Calculated properties

Q: What does r²SCAN+rVV10 give for C12H16BrNO3 (P-1)?
A: The energy above hull (E_hull) is 197 meV per atom, the energy of cohesion is 4.65 eV atom⁻¹ and the crystal density is 1.70 g/cm^3.

Q: What does r²SCAN+rVV10 give for MnGeS3 (P21/c)?
A: The Pugh's ratio B/G is 1.71, the compressional wave velocity is 3.40 km/s, the shear-wave speed cs is 1.95 km/s, the mean sound velocity vm is 2.16 km/s, the Debye characteristic temperature is 224 K and the minimum lattice thermal conductivity κ_min is 0.49 W/mK.

Q: What does hybrid DFT (HSE06) give for KPaN2 (R-3m)?
A: The theoretical VBM–CBM gap is 3.34 eV.

Q: What does DFT (r2SCAN) give for La8RuAg2C (P-1)?
A: The incompressibility is 37 GPa.

Q: What does r²SCAN+rVV10 shifted to the HSE06 gap give for Sr5P4 (Cmce)?
A: The n∞ is 2.70, the optical permittivity ε_opt is 7.27, the index of refraction at 589 nm is 3.15, the long-wavelength Δn is 0.035, the birefringence at 589 nm is 0.133 and the photon energy hν at the 1 per micron onset of direct absorption is 1.96 eV.

Q: What does r²SCAN+rVV10 give for Hg2TeS (R3m)?
A: The mean Bader charge on mercury atoms is 0.37 e, the mean Bader charge on tellurium atoms is -0.16 e and the mean Bader charge on sulfur atoms is -0.59 e.

Task: estimate the DFT (r2SCAN) result for YMg9Au3 (C2/m) (remark: metallic, and in good metals electrons carry most of the heat).
Answer: Pugh's ratio B/G 2.14, compressional wave velocity 4.26 km/s, shear-wave speed cs 2.28 km/s, mean sound velocity vm 2.55 km/s, Debye characteristic temperature 277 K and minimum lattice thermal conductivity κ_min 0.65 W/mK

Task: estimate the r²SCAN+rVV10 result for ThRhSb (F-43m).
Answer: Pugh's ratio B/G 2.57, compressional wave velocity 4.30 km/s, shear-wave speed cs 2.18 km/s, mean sound velocity vm 2.44 km/s, Debye characteristic temperature 249 K and minimum lattice thermal conductivity κ_min 0.57 W/mK

Task: estimate the DFT (r2SCAN) result for Ta3V3Rh2 (Pmm2).
Answer: real part of the dielectric function at 633 nm -6.8 and ε″(633 nm) 43

Task: estimate the r²SCAN+rVV10 result for Ba2CdBi2 (Cmc21).
Answer: volume 39.3 Å3/atom

Q: What does DFT (r2SCAN) give for Pt6AuGa (P4/mmm)?
A: The principal EFG component Vzz at the Ga site is -1.56 ×10²¹ V/m², the electric field gradient asymmetry η at the gallium nucleus is 0.00, the unsigned quadrupole coupling constant (QCC) of Ga is 6.46 MHz and the highest pure quadrupole resonance frequency of gallium is 3.23 MHz.

Task: estimate the r²SCAN shifted to the HSE06 gap + SOC result for Rb6PbCl8 (R-3).
Answer: photon energy hν at the 1 per micron onset of direct absorption 4.62 eV, theoretical E_onset − Eg 0.04 eV, photon energy hν at the 10 per micron onset of direct absorption 4.62 eV, optical absorption coefficient for vertical transitions at a wavelength of 589 nm 0.00 per μm and ideal solar cell efficiency for a 0.5 μm thick absorber with direct absorption only 0.0 %

Task: estimate the r²SCAN+rVV10 result for USeBr (P-1).
Answer: me* 1.80 mₑ

Q: What does r²SCAN+rVV10 give for fluorine (Cmce)?
A: The conduction-band density-of-states effective mass is 3.6 mₑ, the effective density of states in the conduction band at room temperature is 1.7e+20 cm⁻³, the energy separation to the next conduction band is 0.91 eV, the hole eff. mass is 14 mₑ, the density-of-states mass md* for holes is 22 mₑ and the 300 K effective density of valence-band states NV is 2.5e+21 cm⁻³.

Task: estimate the DFT (r2SCAN) result for Mg6RhPd5 (Cmmm).
Answer: imaginary dielectric function ε2 (interband only) at 0.5 eV 75, imaginary dielectric function ε2 (interband only) at 0.75 eV 33, imaginary dielectric function ε2 (interband only) at 1 eV 21, imaginary dielectric function ε2 (interband only) at 1.25 eV 17, imaginary dielectric function ε2 (interband only) at 1.5 eV 15 and imaginary dielectric function ε2 (interband only) at 2 eV 13

Task: estimate the r²SCAN+rVV10 result for NaCl-type terbium antimonide.
Answer: Drude plasma frequency 2.48 eV, rms band velocity at the Fermi level 7.80 ×10⁵ m/s and product of resistivity and mean free path 63.7 ×10⁻¹⁶ Ω m²

Q: What does r²SCAN+rVV10 give for Mg2In3Bi2 (C2/m)?
A: The theoretical VBM–CBM gap is 0.00 eV.

Task: estimate the DFT (r2SCAN) result for CaRh6Si3As (P-6m2).
Answer: reflectivity at 450 nm 45 %, reflectivity at 550 nm 53 %, reflectivity at 633 nm 53 % and reflectivity at 650 nm 52 %

Task: estimate the DFT (r2SCAN) result for La2NiAl7Ge4 (P-421m).
Answer: La 5d projected DOS at the Fermi level (states/eV per La atom) 0.31, La 4f projected DOS at the Fermi level (states/eV per La atom) 0.10, Ni 3d projected DOS at the Fermi level (states/eV per Ni atom) 0.11, Al 3p projected DOS at the Fermi level (states/eV per Al atom) 0.10, Ge 4s projected DOS at the Fermi level (states/eV per Ge atom) 0.022 and Ge 4p projected DOS at the Fermi level (states/eV per Ge atom) 0.24

Q: What does r²SCAN shifted to the HSE06 gap give for BiTiSbO6 (P312)?
A: The photon energy hν at the 1 per micron onset of direct absorption is 3.80 eV, the theoretical E_onset − Eg is 0.67 eV, the photon energy hν at the 10 per micron onset of direct absorption is 4.07 eV, the optical absorption coefficient for vertical transitions at a wavelength of 589 nm is 0.00 per μm and the ideal solar cell efficiency for a 0.5 μm thick absorber with direct absorption only is 1.3 %.

Q: What does DFT (r2SCAN) give for Mg8Pd2Pt (Immm)?
A: The λ at the reflectance dip is 520 nm and the reflectance at the dip is 55 %.

Task: estimate the DFT (r2SCAN) result for Th2Ni2Te (C2/m).
Answer: DOS(EF) (with SOC) 0.30 per eV per atom

Task: estimate the DFT (r2SCAN) result for NdPd2Ge2 (I4/mmm).
Answer: elastic stiffness constant C11 183 GPa, elastic stiffness constant C12 63.7 GPa, elastic stiffness constant C13 101 GPa, elastic stiffness constant C33 180 GPa, elastic stiffness constant C44 53.9 GPa and elastic stiffness constant C66 33.2 GPa

Task: estimate the DFT (r2SCAN) result for Li3N-type sodium nitride.
Answer: Drude plasma frequency 0.47 eV, rms band velocity at the Fermi level 2.11 ×10⁵ m/s and product of resistivity and mean free path 715 ×10⁻¹⁶ Ω m²